1. hexagonal CrSi2, +4.5% strain along [11-20], no Poisson relaxation: DFT-PBEsol elastic strain energy 28.14 meV per atom, stress along the uniaxial loading direction (positive for tension) 16.23 GPa
2. Co2VSi3 (P-4m2): DFT-r2SCAN lowest optical phonon frequency at Γ (imaginary shown as negative) 220.4 cm-1
3. Y2SiMoO8 (I-4): DFT-HSE06 calculated minimum direct band gap 3.876 eV
4. NbWC (P4/nmm): HISS electronic density of states near the Fermi level (within about 0.2 eV) 0.402 states/eV per atom